DFT results

Q: What does RPBE on r2SCAN geometries give for the recoil ejection of Cl from the surface of chlorinated monoclinic HfO₂(-111) with 2.3 terminal and 6.9 bridging Cl per nm² (kick along the outward normal to the Cl atom, which has 3 Cl-Hf bonds to the surface and lies 0.47 Å below the highest atom, 1.31 nm² cell at 0 K) (remark: not checked against measurements)?
A: The frozen-geometry removal energy E_rem of neutral Cl is 4.39 eV.